Calculated properties

formula, symmetry, system, method, calculated min. direct gap [eV]
InGa3Se3S, P3m1, +1.6% biaxial strain in the (0001) plane, HSE06@PBE, 1.013
α-quartz-type gallium arsenate, No. 152, -, PBE+D3(BJ), 3.373
HfSnTe2Se2, No. 5, +1.5% [100] uniaxial strain, r2SCAN meta-GGA, 0.724
gamma-Ge3N4, Fd-3m, -, HSE06@PBE, 3.132